First-principles data

Formula	Space group	System	Method	Remark	Result
a-InGaZnO₄ (6.9 OH/nm²)	-	N atom (bonded to 2 C and In; accepting an H bond from O) of intact adsorbed In(NMe2)3, surface coverage 0.86 nm⁻²	r²SCAN+rVV10	one small patch, and a learned potential made the glass; the surface is metastable, as it has a lower form	N-C bond length (min) 1.46 Å; max. N-C bond distance 1.47 Å; internuclear distance of the nitrogen-indium bond 2.09 Å; H···A hydrogen-bond length (accepted from O) 1.60 Å; height relative to the topmost heavy atom of the surface before adsorption 0.6 Å
reaction SiH* → H* + Si* on Si-terminated Mo3Si(110) precovered with 8.9 C per nm²	-	1.35 nm² of surface per periodic cell	optB88-vdW//rev-vdW-DF2	the same calculation in rev-vdW-DF2 missed its lab check on clean surfaces' barriers; the barrier may be far too high, as the path may not begin at the reactant's lowest pose; the surface itself rearranges; the layer rearranges into a higher form than its reference, and a lower one may exist; may include a further rebuilding of the surface	ETS(covered) − ETS(clean), both relative to the gas phase 1.31 eV
HCOOH on the (321) surface of molybdenum precovered with 1.2 C₆H₆ species per nm²	-	1.67 nm² of surface per periodic cell	RPBE//rev-vdW-DF2	the same calculation in rev-vdW-DF2 missed its lab check on clean surfaces; the clean surface's cell may differ in width	adsorption energy penalty vs. the clean surface (positive = weaker binding) -0.01 eV
Ru(C2H5)Cp(CO)2* → Ru(C2H4)Cp(CO)2* + H* on Ru(101̄5) precovered with 8.9 NH per nm²	-	1.69 nm² of surface per periodic cell	rev-vdW-DF2	-	C-H separation at the saddle point for the dissociating bond 1.50 Å; abs(ν_imag) at the TS, rigid slab 714 cm⁻¹; transition-state net Bader charge of the adsorbate -1.11 e; ZPE correction to Ea,fwd -0.17 eV
ordered GeSe₀.₂₅S₀.₇₅	P1̄, No. 2	Al interstitial (Alᵢ), chemically ordered alloy	DFT-HSE06	-	shortest Al–S separation, defect charge +3 2.25 Å; shortest Al–S separation, defect charge +1 2.25 Å
SiH₃Cl/RhSi(011) (MnP-type, b < a < c setting, Si-terminated) with 12.6 Si/nm² preadsorbed	-	1.58 nm² of surface per periodic cell	rev-vdW-DF2	this method missed its lab check on clean surfaces; an adsorbed state may be short-lived; the search may have missed a lower arrangement of the layer; the clean surface was searched harder than the layer; it binds differently on the clean surface	adsorption energy penalty vs. the clean surface (positive = weaker binding) 0.26 eV
hafnium(IV) carbide (HfC)	Fm3̄m, No. 225	Co in solid solution, Δμi ≤ 0 and vacancy E_f ≥ 0 as the only bounds on the rich limits, no limits from other compounds	DFT-r2SCAN	this method missed its lab check; this route is in doubt	activation energy for Hf-vacancy-mediated diffusion at equilibrium under Hf-rich conditions, referenced to the most stable site 12.27 eV; equilibrium activation energy Q for diffusion via C vacancies in the Hf-rich limit, measured from its lowest-energy site 2.56 eV; equilibrium activation energy Q for diffusion via Hf vacancies in the C-rich limit, measured from its lowest-energy site 9.47 eV; activation energy for C-vacancy-mediated diffusion at equilibrium under C-rich conditions, referenced to the most stable site 5.53 eV
bare β-Si3N4(0001)	-	C atom (bonded to 3 H and N; one of 6 alike) of intact adsorbed HfCp(NMe2)3, coverage 0.67 per nm²	r²SCAN ΔSCF on r²SCAN+rVV10 geometries	not checked against measurements; the surface is metastable, as it has a lower form; partly dissociated, with a bond stretched by over 18%; at best metastable, as a reacted form is lower	ΔEB(C 1s) relative to C bound to one N and 3 H in gaseous (C5H5)Hf[N(CH3)2]3 0.40 eV; C 1s XPS binding energy shift due to initial-state effects, relative to C attached to 3 H and N in HfCp(NMe2)3 precursor vapor 1.32 eV; final-state component of the C 1s CLS vs C bonded to 3 H and N in HfCp(NMe2)3(g) -0.92 eV